Computed values

ordered Sb2Se1.5Te1.5 in Pmn2_1, No. 31, sheet, 2 monolayers
functional: PBE+D3(BJ)
cleavage energy Ecl: 0.60 J/m²

TaSTe in R3m, No. 160, sheet, 1-layer
functional: rVV10
cleavage energy Ecl: 0.47 J/m²

hafnium zirconium sulfide (Hf2ZrS6) in C2/m, No. 12, sheet, 2 monolayers
functional: PET-OMAD-S+D3(BJ) (machine-learned potential)
cleavage energy Ecl: 0.70 J/m²

ordered PtSe0.25S1.75 in P3m1, No. 156, sheet, 1-layer
functional: PET-OMat-S+D3(BJ) (machine-learned potential)
cleavage energy Ecl: 0.61 J/m²

TiSnSSe3 in Cm, No. 8, sheet, 3 monolayers
functional: DFT (LDA)
cleavage energy Ecl: 0.27 J/m²

tantalum tin sulfide (TaSnS4) in P2/m, No. 10, sheet, 2 monolayers
functional: PBE+D3(BJ)
cleavage energy Ecl: 0.43 J/m²

CdCl2 (cadmium(II) chloride) in R-3m, No. 166, sheet, 3 monolayers
functional: PBEsol+D3
cleavage energy Ecl: 0.30 J/m²

ordered SnS0.5Se1.5 in Pm, No. 6, sheet, 2 monolayers
functional: PBE+D3
cleavage energy Ecl: 0.34 J/m²

alpha-GeSe in Pnma, sheet, 1 layer
functional: rev-vdW-DF2
cleavage energy Ecl: 0.48 J/m²

InTe (indium monotelluride) in P-6m2, No. 187, sheet, 1-layer
functional: DFT (LDA)
cleavage energy Ecl: 0.23 J/m²

ordered Bi2Se0.5S2.5 in Pm, No. 6, sheet, 1-layer
functional: r2SCAN+D4
cleavage energy Ecl: 0.24 J/m²

2H-CdI2 in P-3m1, sheet, 4 layers
functional: PET-OMAD-S+D3(BJ) (machine-learned potential)
cleavage energy Ecl: 0.38 J/m²

rhombohedral bismuth(III) selenide in R-3m, No. 166, sheet, 2 monolayers
functional: SevenNet-l3i5+D3(BJ) (machine-learned potential)
cleavage energy Ecl: 0.39 J/m²

HfSnS2Se2 in Pm, No. 6, sheet, 1-layer
functional: SevenNet-0+D3(BJ) (machine-learned potential)
cleavage energy Ecl: 0.35 J/m²

tin zinc oxide (Sn5ZnO6) in Pm, No. 6, sheet, 1-layer
functional: SevenNet-l3i5+D3(BJ) (machine-learned potential)
cleavage energy Ecl: 0.40 J/m²

graphite (carbon) in P6_3/mmc, No. 194, sheet, 3 monolayers
functional: r2SCAN+rVV10
cleavage energy Ecl: 0.47 J/m²